Calculated properties

Calculations on SrAl2ThO6 (space group P4/mmm) with r²SCAN yield a ΔHf of -3.55 eV atom⁻¹.
With r²SCAN+rVV10, we obtain for CaYSbTe (space group P4/mmm) a ρ of 5.14 g cm⁻³, an E_hull (compound itself excluded from the hull) of 55 meV per atom, a cohesive energy of 4.58 eV atom⁻¹ and an electronic density of states at the Fermi level N(EF) of 0.01 per eV per atom.
Measurements on LaInS3 (orthorhombic, Pbam) find a density of 4.71 g/cm³ (X-ray density). With r²SCAN, we obtain for LaInS3 (space group Pnma) a ρ of 4.92 g cm⁻³, an E_hull (compound itself excluded from the hull) of 20 meV per atom and a cohesive energy of 4.67 eV atom⁻¹.
Calculations on K2Pd3HfSe6 (space group R-3m) with r²SCAN yield a ΔHf of -0.97 eV atom⁻¹.